First-principles data

formula & space group & method & remark & theoretical absorption threshold measured from the band-gap energy [eV] & direct optical absorption onset E_onset at 10 μm⁻¹ [eV] & coefficient of direct absorption for 589 nm light [per μm] & ideal PCE at 0.5 μm absorber thickness (direct transitions only) [%] \\
\hline
Sr8Fe2Ru2O13 & C2/m & r2SCAN+U shifted to the HSE06 gap & - & 0.58 & 2.85 & 0.00 & 8.9 \\
Na2PmAcTe4 & P2/m & r2SCAN+rVV10 shifted to the HSE06 gap & 4f levels left out & 0.70 & 2.81 & 0.057 & 8.3 \\
RbPdF4 & C2/c & r2SCAN shifted to the HSE06 gap & - & 0.25 & 2.77 & 0.00 & 7.8 \\
Y2Te3 & R-3 & r2SCAN shifted to the HSE06 gap + SOC & - & 0.38 & 2.19 & 6.0 & 21.2 \\
CdTh2N2Se2 & P42/nmc & r2SCAN shifted to the HSE06 gap & - & 0.06 & 3.37 & 0.00 & 12.2 \\
Tl3SbS4 & P-1 & r2SCAN+rVV10 shifted to the HSE06 gap & - & 0.30 & 2.68 & 0.00 & 14.3 \\
K2CeI6 & R-3 & r2SCAN+rVV10 shifted to the HSE06 gap & - & 0.26 & 2.30 & 0.043 & 15.8 \\
Tl3DyAc2Te6 & C2/m & r2SCAN+rVV10 shifted to the HSE06 gap & 4f levels left out & 0.96 & 2.91 & 0.060 & 8.1 \\
Cd2TeS & P3m1 & r2SCAN+rVV10 shifted to the HSE06 gap & - & 0.08 & 3.21 & 3.2 & 23.7 \\
LiMnBr4 & P-1 & r2SCAN+U+rVV10 shifted to the HSE06 gap & - & 0.14 & 1.78 & 23 & 26.9 \\
Y3BiS6 & R-3 & r2SCAN shifted to the HSE06 gap + SOC & - & 0.22 & 2.63 & 0.00 & 12.0 \\
wurtzite CdSe & P63mc & r2SCAN+rVV10 shifted to the HSE06 gap & - & 0.04 & 3.04 & 5.3 & 29.1 \\
BaAg2SnTeS3 & P1 & r2SCAN+rVV10 shifted to the HSE06 gap & - & 0.86 & 2.76 & 0.76 & 13.8 \\
Th3AsN3 & R-3 & r2SCAN shifted to the HSE06 gap & - & 0.11 & 2.55 & 5.8 & 27.1 \\
Ba2ZnSbN & P21/m & r2SCAN+rVV10 shifted to the HSE06 gap & - & 0.53 & 2.00 & 18 & 18.9 \\
Li3Tb2YSe6 & C2/m & r2SCAN shifted to the HSE06 gap & 4f levels left out & 1.14 & 3.53 & 0.00 & 0.9 \\
Ba2CuAmO6 & I4/mmm & r2SCAN shifted to the HSE06 gap & - & 0.04 & 2.02 & 9.7 & 21.8 \\
C17H15ClN2O5 & P-1 & r2SCAN+rVV10 shifted to the HSE06 gap & - & 0.01 & 3.35 & 0.00 & 6.8 \\
SrY2Te4 & P2/m & r2SCAN+rVV10 shifted to the HSE06 gap & - & 1.19 & 2.65 & 0.11 & 7.2 \\
V(SeO3)2 & P21/c & r2SCAN+U shifted to the HSE06 gap & - & 0.26 & 4.03 & 0.00 & 9.1 \\
Pa3TeBr7 & P3m1 & r2SCAN+rVV10 shifted to the HSE06 gap & - & 0.03 & 0.94 & 13 & 20.4 \\
C24H30S2Se4 & P-1 & r2SCAN+rVV10 shifted to the HSE06 gap & - & 0.46 & 2.25 & 0.83 & 14.2 \\
CsPbVBr6 & C2 & r2SCAN+U+rVV10 shifted to the HSE06 gap & - & 0.02 & 3.89 & 0.00 & 15.3 \\
Na3TbY2Te6 & C2/m & r2SCAN+rVV10 shifted to the HSE06 gap & 4f levels left out & 1.06 & 2.97 & 0.00 & 3.6 \\
Li4ErY3Se8 & R-3m & r2SCAN shifted to the HSE06 gap & 4f levels left out & 1.14 & 3.59 & 0.00 & 0.8 \\
Na2PaNpN4 & P2/m & r2SCAN shifted to the HSE06 gap & - & 0.23 & 2.52 & 0.00 & 10.8 \\
La2Ag2O2TeSe & P4mm & r2SCAN shifted to the HSE06 gap & - & 0.09 & 2.94 & 0.83 & 18.4 \\
NiInTeO6 & P42nm & r2SCAN+U shifted to the HSE06 gap & - & 0.08 & 1.82 & 26 & 26.4 \\
Na2SrMgBi2 & Pmc21 & r2SCAN+rVV10 shifted to the HSE06 gap & - & 0.23 & 1.84 & 20 & 11.7 \\
FrMg4Bi2Sb & P4/mmm & r2SCAN shifted to the HSE06 gap + SOC & - & 0.41 & 2.18 & 7.7 & 21.4 \\
ScZrV2O6 & P1 & r2SCAN+U shifted to the HSE06 gap & - & 0.08 & 1.80 & 29 & 18.0 \\
Rb2NbCl4F2 & C2/m & r2SCAN+rVV10 shifted to the HSE06 gap & - & 0.55 & 3.23 & 0.00 & 1.6 \\